DFT results

## W (Im-3m), randomly placed V atoms on W sites, 25.0 per 100 lattice sites
r²SCAN on PBEsol geometries results
approximate W share of the projected DOS at the Fermi level: 66 %
approximate V share of the projected DOS at the Fermi level: 34 %

## cubic Cu (copper) (Fm3̄m, No. 225), Mg randomly substituted for Cu, 12.0 per 100 lattice sites
r²SCAN on PBEsol geometries results
approximate Cu share of the projected DOS at the Fermi level: 97 %
approximate Mg share of the projected DOS at the Fermi level: 3 %